At the RPBE level, Pd2NiCoGe2Si2 (Pm) (remark: doubtful: it includes the strain energy of another functional's geometry) shows a formation energy of -0.34 eV/atom. At the PBEsol level, the (100) surface plane of GeSc2SeTe3 (Imm2) (8.6 Å film) shows an electron affinity of 4.24 eV.